Calculated properties

With HSE, we obtain for ZrRu2 (P63/mmc) a calculated band gap Eg of 0.00 eV. When ZrRu2 (P63/mmc) is measured, the band gap is 0 eV (C14, a metal, no gap).
Calculations on actinium scandium indium oxide (Ac2ScInO6) (P21/c) with r2SCAN shifted to the HSE06 gap yield a refractive index n for 589 nm light polarised normal to (001) of 2.06, a n (E ∥ b, λ = 589 nm) of 2.07 and a real part of the refractive index for E ∥ a at 589 nm of 2.08.